Simulation summary

Q: What does HSE06-D3(BJ)//r2SCAN+rVV10 give for the etch step CH3F(g) → CH3 (on 1 N) + F (on 1 Si) (CH3F breaking its C-F bond) on clean β-Si₃N₄(0001) surface (1.50 nm² cell) (remark: the surface is metastable, as it has a lower form)?
A: The theoretical gap of the thin slab with its surface states (before the step) is 3.77 eV, the highest occupied level of the slab (before the step, relative to vacuum) is -6.76 eV, the lowest unoccupied level of the slab (before the step, relative to vacuum) is -2.99 eV, the theoretical gap of the thin slab with its surface states (at the transition state) is 1.62 eV and the theoretical gap of the thin slab with its surface states (with the products adsorbed) is 3.59 eV.

Q: What does r2SCAN-D4//PBE0-D3(BJ) give for the gas-phase reaction V(NEt2)4 + H2O → V(NEt2)3(OH) + HNEt2 (remark: not checked against measurements; the barrier from the reactants' complex may be much higher)?
A: The activation enthalpy at 298 K (one step, from separated reactants) is 17.2 kJ/mol.

Task: estimate the r2SCAN result for an In atom (neighbours O at 2.10, 2.14, 2.17, 2.25, 2.25 and 2.33 Å; nearest metal Ga at 3.07 Å; 4.38 Å from the defect) at an O vacancy (charge +1; the missing O was bonded to 3 In and 1 Zn; nearest metals In at 1.4 Å, In at 2.5 Å, In at 2.6 Å, Zn at 2.6 Å and Zn at 3.6 Å) in amorphous In-Ga-Zn-O (In:Ga:Zn = 2:1:1) (remark: not checked against measurements; a learned potential made the glass; it may ionize in a larger cell; this method's Ga and In couplings were 30 to 70% too small in two measured radicals; the isotropic part lacks core polarization; this form is never the stable one in HSE06).
Answer: isotropic ¹¹⁵In hyperfine coupling 200 MHz, principal ¹¹⁵In hyperfine value (smallest in size) 197 MHz, principal ¹¹⁵In hyperfine value (middle in size) 197 MHz and principal ¹¹⁵In hyperfine value (largest in size) 204 MHz

Task: estimate the HSE06 on r2SCAN+rVV10 geometries result for substitutional F_O defect at the (100) 180° domain wall of Pca2_1 HfO₂ (with the tetragonal pattern reversed and the polar layers in register, charge +1, defect at (0.25, 0.75, 0.25) of the non-polar parent's cell, 3-fold O site, one defect per 51 Å² of wall) (remark: not checked against measurements; uncorrected for its images' field, which can attract the wall).
Answer: size of its energy difference between the two domains 0.003 eV

Q: What does r2SCAN give for La,Sc-codoped polar orthorhombic (Pca2_1) Hf₀.₅Zr₀.₅O₂ with La on 6.25% and Sc on 6.25% of the cation sites and compensating vacancies on 3.12% of the O sites (stress-free, one quasi-random Hf14Zr14La2Sc2O62 cell) (remark: not checked against measurements; the polar phase is strongly distorted)?
A: The Hill bulk modulus is 196 GPa and the Hill shear modulus is 85 GPa.

Q: What does rev-vdW-DF2//r2SCAN+rVV10 give for the etch step (*O)3SiF + HF(g) → (*O)2SiF2 + *OH (HF breaking the Si-O back bond, with a neighbouring group of the surface as the proton's relay) on amorphous SiO2 with 4.1 OH per nm² (at a site where one Si atom starts bonded to F at 1.59, O at 1.60, O at 1.63, O at 1.63 Å, 1.45 nm² cell) (remark: r2SCAN+rVV10 missed its lab check on barriers; one patch of a glass that a learned potential made; one site of one small amorphous model; the reference surface relaxed to a lower form; the surface is metastable, as it has a lower form)?
A: The activation barrier (from the adsorbed state) is 1.63 eV, the transition-state energy (relative to the separated reactants) is 1.04 eV and the reverse barrier is 2.42 eV.

Task: estimate the optB88-vdW//rev-vdW-DF2 result for dissociation of adsorbed cyclo[CH(O)CH₂CH₂CHCHCH] into cyclo[CCHCH(O)CH₂CH₂CH]* and H* on Ru(0001) (remark: not checked against measurements).
Answer: reaction energy (each species adsorbed separately) 0.11 eV

Q: What does transition-state theory on HSE06-D3(BJ)//r2SCAN+rVV10 give for the reaction Ga(CH3)3(g) + H* → Ga(CH3)2* + CH4(g) (exchange with a surface group; the two bonds swap partners) at a surface Si atom on H/Si(110) (1.25 nm² cell) (remark: not checked against measurements)?
A: The log10 of the rate constant of crossing the barrier in s⁻¹ (from the adsorbed state, 800 °C) is 5.8 and the log10 of the rate constant of crossing the barrier in s⁻¹ (from the adsorbed state, 1000 °C) is 6.8.

Task: estimate the r2SCAN result for an O atom (bonded to 3 In; 3.19 Å from the defect) at an O vacancy (charge 0; the missing O was bonded to 4 In; nearest metals In at 1.8 Å, In at 2.0 Å, In at 2.6 Å, In at 3.0 Å and In at 3.7 Å) in In₂O₃ in the amorphous phase (remark: such values missed their lab check; a learned potential made the glass; it may ionize in a larger cell).
Answer: quadrupole coupling C_Q of ¹⁷O 4.56 MHz and field-gradient asymmetry η 0.59

Task: estimate the LAK on r2SCAN geometries result for an O atom (bonded to 2 In, 1 Ga and 1 Zn; 3.63 Å from the defect) at interstitial H (charge -1; as H on metal; nearest metals In at 1.8 Å, In at 2.8 Å, Ga at 3.0 Å, Zn at 3.2 Å and In at 3.3 Å) in InGaZnO₄ (amorphous, low density, 5.24 g/cm³) (remark: such values missed their lab check; a learned potential made the glass; usually not the lowest form at this charge; includes a lasting rearrangement of the glass).
Answer: quadrupole coupling C_Q of ¹⁷O -1.56 MHz

Q: What does ωB97X-D3(BJ) give for gaseous AlMe2(OtBu)⁺ (doublet, cation of: (tert-butoxo)dimethylaluminium)?
A: The shortest Al-C distance (center to ligand) is 1.930 Å, the longest Al-C distance (center to ligand) is 2.205 Å, the Al-O distance is 1.617 Å, the C-Al-C angle is 106 degrees, the smallest C-Al-O angle is 109 degrees and the largest C-Al-O angle is 145 degrees.

Task: estimate the r2SCAN result for an O atom (bonded to 2 In and 2 Zn; 3.33 Å from the defect) at interstitial H (charge +1; as a hydroxyl; nearest metals In at 2.3 Å, In at 2.5 Å, In at 2.6 Å, Ga at 2.6 Å and In at 3.2 Å) in amorphous In-Ga-Zn-O (In:Ga:Zn = 5:1:3) (remark: not checked against measurements; a learned potential made the glass; without the cell's charged background, about 0.2 eV higher per unit of positive charge; with the core hole its sign may differ).
Answer: initial-state O 1s binding-energy shift (relative to its element's mean in the defect-free film) 0.28 eV and initial-state O 1s binding-energy shift (relative to the same atom without the defect) 0.21 eV

Q: What does harmonic transition-state theory on r2SCAN+rVV10//rev-vdW-DF2 give for the reaction CH2NCH2* → CH2NCH* + H* on Ni/Si-terminated NiSi(111) (remark: the same calculation in rev-vdW-DF2 missed its lab check on barriers)?
A: The log10 of the forward rate constant in s⁻¹ (200 °C) is 1.6, the log10 of the forward rate constant in s⁻¹ (300 °C) is 3.7, the log10 of the forward rate constant in s⁻¹ (400 °C) is 5.1 and the log10 of the backward rate constant in s⁻¹ (300 °C, per site at unit coverages) is 3.1.

Q: What does PBEsol give for the perovskite polymorph of CaTiO₃ ((111) film clamped to the lattice of SrRuO3, space group Pc) (remark: not checked against measurements)?
A: The strain energy relative to the stress-free cell is 55.4 meV per formula unit, the mean in-plane stress (positive if tensile) is 6.4 GPa and the imposed biaxial strain (positive if tensile) is 2.53 %.

Q: What does HSE06 give for F on O's site next to interstitial H in HfZrO4 [Pc] (polar orthorhombic phase, Hf and Zr in alternate (001) planes, charge +1, spin 1/2, on the O site with 1 Hf and 2 Zr at a mean 2.11 Å, about C1 symmetry, nucleus: O with 2 Hf at 2.14 to 2.18 Å and 2 Zr at 2.14 to 2.18 Å, 2.18 Å from the atom with the most spin) (remark: this charge is never the stable one)?
A: The isotropic ¹⁷O hyperfine coupling a is -3.09 MHz, the axial ¹⁷O hyperfine coupling b (A∥ = a + 2b) is -6.74 MHz, the quadrupole coupling eQVzz/h of ¹⁷O is -0.81 MHz, the field-gradient asymmetry η is 0.77, the net spin on the atom (in its Voronoi cell) is 0.081 electrons and the net p spin on the atom (in its PAW sphere) is 0.020 electrons.

Task: estimate the scalar-relativistic LDA result for an isolated neutral Mn–Cs atom pair (lowest electronic state found, relative to the separate atoms) (remark: not checked against measurements).
Answer: interaction energy (0.7 Å apart) 649.3 eV, interaction energy (0.8 Å apart) 404.0 eV, interaction energy (0.9 Å apart) 252.9 eV, interaction energy (1 Å apart) 157.5 eV, interaction energy (1.1 Å apart) 101.0 eV and interaction energy (1.2 Å apart) 67.20 eV

Task: estimate the r2SCAN+rVV10 result for the removal of one surface atom as TiCl(g) on initially clean TiN(100) after adsorption of 2.8 Cl atoms per nm² (0.71 nm² cell) (remark: not checked against measurements; an upper bound).
Answer: removal energy (at the easiest site found, with any ligands taken from the surface) 7.67 eV

Task: estimate the r2SCAN+rVV10 result for InCl₃ on the clean wurtzite ZnO(10-10) surface (coverage 0.75 per nm², intact).
Answer: shortest bond from adsorbate Cl to surface Zn 2.38 Å, shortest bond from adsorbate In to surface O 2.15 Å and largest change in In-Cl bond length on adsorption 0.182 Å

Q: What does HSE06 give for an Al vacancy defect in theta-Al₂O₃ [C2/m] (charge -1, spin 1, on the Al site with 4 O at a mean 1.77 Å, about C2h symmetry, nucleus: O with 2 Al at 1.89 Å, with the most spin, mean of 2 alike)?
A: The net p spin on the atom (in its PAW sphere) is 0.711 electrons.

Q: What does scalar-relativistic ωB97M-V give for an isolated neutral Mn–Lu atom pair (lowest electronic state found, relative to the separate atoms) (remark: not checked against measurements)?
A: The interaction energy (1.3 Å apart) is 26.87 eV, the interaction energy (1.4 Å apart) is 16.80 eV, the interaction energy (1.5 Å apart) is 10.62 eV, the interaction energy (1.6 Å apart) is 6.885 eV, the interaction energy (1.8 Å apart) is 3.082 eV and the interaction energy (2 Å apart) is 1.392 eV.

Task: estimate the r2SCAN result for an O atom (bonded to 2 In, 1 Ga and 1 Zn; to 1 In, 1 Ga and 1 Zn without the defect; 3.71 Å from the defect) at an O vacancy (charge 0; the missing O was bonded to 2 In and 1 Zn; nearest metals In at 1.6 Å, In at 2.3 Å, Ga at 2.8 Å, Zn at 2.9 Å and Ga at 3.4 Å) in amorphous In-Ga-Zn-O (In:Ga:Zn = 3:2:1) (remark: not checked against measurements; a learned potential made the glass; with the core hole its sign may differ).
Answer: initial-state O 1s binding-energy shift (relative to its element's mean in the defect-free film) -0.15 eV and initial-state O 1s binding-energy shift (relative to the same atom without the defect) 0.25 eV

Task: estimate the harmonic transition-state theory on RPBE//rev-vdW-DF2 result for the surface reaction CH₃CH(CH₂)NCHCNC(CH₂)CH₂(ads) + O(ads) → CH₃CH(CH)NCHCNC(CH₂)CH₂(ads) + OH(ads) on Ni(111).
Answer: log10 of the forward rate constant in s⁻¹ (200 °C, per site at unit coverages) 1.7, log10 of the forward rate constant in s⁻¹ (300 °C, per site at unit coverages) 3.7, log10 of the forward rate constant in s⁻¹ (400 °C, per site at unit coverages) 5.2 and log10 of the backward rate constant in s⁻¹ (300 °C, per site at unit coverages) 3.9

Task: estimate the scalar-relativistic PBE0 result for an isolated neutral Ca–Ir atom pair (lowest electronic state found, relative to the separate atoms) (remark: not checked against measurements).
Answer: interaction energy (0.3 Å apart) 8762.3 eV, interaction energy (0.35 Å apart) 5871.9 eV, interaction energy (0.4 Å apart) 4039.8 eV, interaction energy (0.45 Å apart) 2840.8 eV, interaction energy (0.5 Å apart) 2047.9 eV and interaction energy (0.6 Å apart) 1135.8 eV

Q: What does PBEsol give for cation-codoped polar orthorhombic HfO₂ containing Al (6.25% of cation sites) and V (6.25% of cation sites) (stress-free, one quasi-random Hf28Al2V2O64 cell, single domain, axis 1 the long one and 3 along the polarization as counted from fluorite) (remark: not checked against measurements; uncertain, as one strain is very soft)?
A: The piezoelectric constant d33 is -2.8 pm/V, the piezoelectric constant d31 is -8.7 pm/V, the piezoelectric constant d32 is -0.5 pm/V, the piezoelectric constant d15 is -15.0 pm/V and the piezoelectric constant d24 is 10.6 pm/V.

Task: estimate the PBEsol at r2SCAN's lattice result for H in an interstitial position neighboring an In-for-Ga substitution in gallium nitride GaN (charge -1, Cs symmetry, local vibrational mode: the highest of 3, mainly a stretch of In-H).
Answer: harmonic wavenumber (72-site cell, one k-point) 1456 cm-1

Task: estimate the rev-vdW-DF2 result for the reaction Al(Me-amd)(C2H5)2* → Al(C2H5)2* + Me-amd* on Al-terminated θ-CuAl2(001) (Me-amd: N,N'-dimethylacetamidinate) (remark: a lower path, on which other bonds change too, may exist; DFT didn't follow the whole path).
Answer: Al-N distance in the transition state (breaking bond) 3.33 Å, magnitude of the transition state's imaginary frequency (rigid slab) 25 cm-1, net Bader charge on the adsorbate in the transition state -2.10 e and zero-point correction to the forward barrier -0.08 eV

Task: estimate the PBEsol result for wurtzite-type ZnO with strontium substituted on 4.17% of the cation sites (stress-free, one quasi-random Zn46Sr2O48 cell) (remark: not checked against measurements).
Answer: lattice constant a 3.257 Å and lattice constant c 5.239 Å

Q: What does PBEsol ΔSCF on r2SCAN+rVV10 geometries give for a surface Cu atom (bonded to 9 Cu, and to Mo of the adsorbate; 0.1 Å above the adsorbate-free surface's top heavy atom) beside the adsorbed product of the step MoO2Cl* → MoO2* + Cl* (earlier: MoO2Cl2 dissociates at its bond to Cl) on clean Cu(111) surface (coverage 1.14 per nm²) (remark: its lab check passed, but had no case like this; the product may have lower forms)?
A: The core-level Cu 2p3/2 binding energy (from the Fermi level, calibrated to one measured line) is 932.50 eV and the core-level Cu 2p3/2 binding-energy shift (relative to the substrate's own line) is -0.31 eV.

Q: What does ωB97X-D3(BJ) give for gaseous Si(OMe)3(OAc)⁻ (doublet, anion of: (acetato)trimethoxysilane) (remark: the ion is at best metastable)?
A: The zero-point energy is 4.898 eV.

Q: What does r2SCAN+rVV10 give for one Li atom on free-standing monolayer 1H-WSe2 with one W vacancy (where it lands from above) (remark: this method missed its lab check)?
A: The height above the sheet's mid-plane is 2.74 Å.

Q: What does HSE06 give for a Si vacancy defect neighboring a Cl-for-C substitution in 4H-SiC (4H polytype, charge 0, spin 1/2, on the hexagonal site of C and the quasi-cubic site of Si, about C1 symmetry, nucleus: C with 3 Si at 1.83 to 1.84 Å, with the most spin)?
A: The principal ¹³C hyperfine value (smallest in size) is 43.1 MHz, the principal ¹³C hyperfine value (middle in size) is 43.4 MHz, the principal ¹³C hyperfine value (largest in size) is 211 MHz and the core-polarization part of the isotropic ¹³C hyperfine coupling is -64.2 MHz.

Task: estimate the PBEsol result for polar Pca2₁ orthorhombic HfO₂ ((111) film at +3% biaxial strain, single domain, axis 1 the long one and 3 along the polarization as counted from fluorite) (remark: not checked against measurements).
Answer: elastic constant C11 242 GPa, elastic constant C22 363 GPa, elastic constant C33 364 GPa, elastic constant C23 103 GPa, elastic constant C13 55 GPa and elastic constant C12 78 GPa